{"compound": "C", "space_group": "Fd-3m", "system": "Be on C's site, charge -1, spin 1/2, about C3v symmetry, nucleus: C with 4 C at 1.53 to 1.55 Å, 2.41 Å from the atom with the most spin, mean of 3 alike", "method": "HSE", "principal ¹³C hyperfine value (smallest in size) [MHz]": 18.9, "principal ¹³C hyperfine value (middle in size) [MHz]": 19.1, "principal ¹³C hyperfine value (largest in size) [MHz]": 34.7, "core-polarization part of the isotropic ¹³C hyperfine coupling [MHz]": -5.26}
{"compound": "zinc-blende SiC", "system": "substitutional iron on the silicon site (Fe_Si), 3C polytype, charge +2, spin 1, about Td symmetry, nucleus: C with 4 Si at 1.88 to 1.90 Å, 4.74 Å from the atom with the most spin, mean of 12 alike", "method": "HSE", "remark": "may be spin-contaminated", "principal ¹³C hyperfine value (smallest in size) [MHz]": 0.89, "principal ¹³C hyperfine value (middle in size) [MHz]": 0.98, "principal ¹³C hyperfine value (largest in size) [MHz]": -1.47, "core-polarization part of the isotropic ¹³C hyperfine coupling [MHz]": 1.20}